crystal	system	functional	remark	Fermi contact term of the ⁶⁹Ga nucleus [MHz]	smallest-magnitude principal value of the ⁶⁹Ga hyperfine tensor [MHz]	⁶⁹Ga HFC tensor principal value of intermediate magnitude [MHz]	⁶⁹Ga HFC tensor principal value of greatest magnitude [MHz]
amorphous oxide of In and Ga in the atomic ratio 1:1	Ga atom (neighbours O at 1.84, 1.86, 1.88 and 1.91 Å; nearest metal Ga at 3.17 Å; 4.32 Å from the defect) at an O vacancy (charge +1; the missing O was bonded to 2 In and 1 Ga; nearest metals In at 1.9 Å, In at 2.0 Å, Ga at 2.3 Å, Ga at 3.6 Å and Ga at 3.6 Å)	r2SCAN meta-GGA	not checked against measurements; a learned potential made the glass; this method's Ga and In couplings were 30 to 70% too small in two measured radicals; the isotropic part lacks core polarization; this form is never the stable one in HSE06	109	106	106	116
amorphous Ga2O3 (a-Ga2O3)	Ga atom (neighbours O at 1.84, 1.86, 1.86 and 1.86 Å; nearest metal Ga at 3.08 Å; 4.13 Å from the defect) at an O vacancy holding one H (charge 0; as H on metal; the missing O was bonded to 3 Ga; nearest metals Ga at 1.7 Å, Ga at 1.9 Å, Ga at 2.1 Å, Ga at 2.8 Å and Ga at 3.1 Å)	r2SCAN meta-GGA	not checked against measurements; a learned potential made the glass; this method's Ga and In couplings were 30 to 70% too small in two measured radicals; the isotropic part lacks core polarization; this form is never the stable one in HSE06	247	241	241	259
a-In–Ga–Zn–O with cation ratio In:Ga:Zn = 1:4:1	Ga atom (neighbours O at 1.83, 1.88, 1.89 and 2.00 Å; nearest metal Ga at 2.93 Å; 2.23 Å from the defect) at an O vacancy (charge +1; the missing O was bonded to 1 In and 2 Ga; nearest metals Ga at 1.7 Å, Ga at 2.2 Å, In at 2.5 Å, Ga at 3.1 Å and Ga at 3.4 Å)	LAK on r²SCAN geometries	not checked against measurements; a learned potential made the glass; the isotropic part lacks core polarization; this form is never the stable one in HSE06	73.0	64.0	65.0	91.0
amorphous oxide of Ga and Zn in the atomic ratio 1:1	Ga atom (neighbours O at 1.80, 1.83, 1.91 and 1.96 Å; nearest metal Zn at 2.83 Å; 3.11 Å from the defect) at an O vacancy (charge +1; the missing O was bonded to 1 Ga and 3 Zn; nearest metals Zn at 1.6 Å, Zn at 1.7 Å, Zn at 2.4 Å, Ga at 3.1 Å and Ga at 3.3 Å)	HSE06 on r²SCAN geometries	not checked against measurements; a learned potential made the glass; this method's Ga and In couplings were 30 to 70% too small in two measured radicals; the isotropic part lacks core polarization; this form is never the stable one in HSE06	37.4	36.7	36.9	38.5